Computed values

compound & symmetry & theory & calculated energy gap including spin-orbit interaction [eV] \\
\hline
Sr₃FeSn₂O₉ & P-3m1 & r2SCAN+U & 0.00 \\
AgCuSbTe₃ & P2₁/m & hybrid DFT (HSE06) & 0.00 \\
Y₄Pt₃Ag & R-3m & DFT (r2SCAN) & 0.00 \\
MnFeSn & Cmcm & DFT (r2SCAN) & 0.00 \\
Y₂FeIr₃ & R-3m & DFT (r2SCAN) & 0.00 \\
FeCoRhPt & I-4m2 & DFT (r2SCAN) & 0.00 \\
NbPtSe₅ & Cmcm & hybrid DFT (HSE06) & 0.00 \\
La₂NiRh₃Sb₄ & P-4m2 & DFT (r2SCAN) & 0.00 \\
Co₂Pd₂Pt₅ & P-1 & DFT (r2SCAN) & 0.00 \\
La₂IrPtIn₄ & Amm2 & DFT (r2SCAN) & 0.00 \\
W₅N₆ & P6₃/mcm & hybrid DFT (HSE06) & 0.00 \\
BaPd2Bi2 & I4/mmm & hybrid DFT (HSE06) & 0.00 \\
WN & Cm & hybrid DFT (HSE06) & 0.00 \\
Ge₈Se₇S & P-1 & hybrid DFT (HSE06) & 1.40 \\
HfCrGa5 & P4/mmm & DFT (r2SCAN) & 0.00 \\
Pt₅Au₃ & Pmmm & DFT (r2SCAN) & 0.00 \\
YIr₃Si₇ & R-3c & DFT (r2SCAN) & 0.00 \\
InGaBi₂ & C2/m & hybrid DFT (HSE06) & 0.00 \\
LaAu₅ & P6/mmm & DFT (r2SCAN) & 0.00 \\
TiTaCo & Fddd & DFT (r2SCAN) & 0.00 \\
BaAuSn2As & Cmcm & hybrid DFT (HSE06) & 0.00 \\
Ba₃CaSn₃ & Cmcm & DFT (r2SCAN) & 0.00 \\
AgAuTa₂S₄ & P-3m1 & hybrid DFT (HSE06) & 0.00 \\
Y3Pd2PtSn3 & P-62m & DFT (r2SCAN) & 0.00 \\
Y₂SnSe & I4₁/amd & hybrid DFT (HSE06) & 0.00 \\
Pd₁₂Ga₃Sb & P4/mmm & DFT (r2SCAN) & 0.00 \\
Ba₆Pt₃Au & P2₁/m & DFT (r2SCAN) & 0.00 \\
MgTiIrCu & F-43m & DFT (r2SCAN) & 0.00 \\
Y₃RuIn₃Sn₂ & P-62m & DFT (r2SCAN) & 0.00 \\
BaIrZn3 & P4/nmm & DFT (r2SCAN) & 0.00 \\
NaTlPb2Se4 & P2/m & hybrid DFT (HSE06) & 0.00 \\
KCr₂HfO₈ & C2/m & hybrid DFT (HSE06) & 0.24 \\